Calculated properties

We ran DFT-LDA on the (010) surface of Mg2ScSn3 (space group Cmmm) (21.4 Å film) and found that its vacuum work function is 3.99 eV.

We ran MS-PBEl on a Zr dopant on an Y site (Zr_{Y}) (20-fold site) in Y3Ag2Al7 (space group No. 166) (16.7% Zr substitution) and found that its mean density of states in a window of roughly ±0.4 eV centred on E_F is 0.338 states/eV per atom.

We ran r²SCAN+D3(BJ)-ATM on the MgY2Au(110) surface (space group No. 123) (5.2 Å slab) and found that its E_surf is 1.21 J/m^2.

We ran r²SCAN+rVV10 on the Pd3Ni3Ge2Si(10-10) surface (space group No. 189) (5.4 Å slab) (remark: doubtful: it includes the strain energy of another functional's geometry) and found that its E_surf is 1.87 J/m^2.

When a neutral missing Ag atom (V_{Ag}) (14-fold site) in Mg3Ag4Al (space group No. 166) (32-site supercell, all Δμ = 0 relative to the elemental phases) is calculated with PET-MAD-S 1.6 (machine-learned potential), the ΔE_f is 0.67 eV.

When Hf2ZrSe4Te2 (space group No. 8) is calculated with PET-OMAD-S (machine-learned potential) (remark: doubtful: it includes the strain energy of another functional's geometry), the formation energy is -1.16 eV/atom.

When Ta substituting for Zr (next to 1 B and 5 N) in Zr5BN4 (space group I4/m) (1 in 15) is calculated with r2SCAN meta-GGA, the mean density of states in a window of roughly ±0.4 eV centred on E_F is 0.283 states/eV per atom.

We ran HSE06 hybrid DFT on the Pb3Sn2S4Se(100) surface (space group No. 107) (8.3 Å slab) and found that its IP is 4.56 eV.

We ran DFT-LDA on MgNi3 (space group No. 115) and found that its mean density of states in a window of roughly ±0.4 eV centred on E_F is 1.172 states/eV per atom.

When Mn substituting for In (6-fold site) in brownmillerite Sr2In2O5 (space group Ima2) (1 in 8) is calculated with DFT (PBEsol), the total magnetic moment per cell is 4 μ_B and the maximum atom-resolved spin moment is 3.212 μ_B.

We ran r2SCAN meta-GGA on the HfTiN2(11-20) surface (space group No. 194) (6.1 Å slab) and found that its E_surf is 2.72 J/m^2.

When the SnGeTe2(010) surface (space group No. 8) (6.4 Å slab) is calculated with HISS (remark: doubtful: it includes the strain energy of another functional's geometry), the E_surf is 0.33 J/m^2.